Task: estimate the HSE06 on r2SCAN geometries result for a Zn atom (bonded to 4 O at 1.87 to 2.03 Å) in amorphous InGaZnO4 (defect-free, quenched sample 8) (remark: such values missed their lab check; a learned potential made the glass).
Answer: nuclear quadrupole coupling constant C_Q of ⁶⁷Zn 25.9 MHz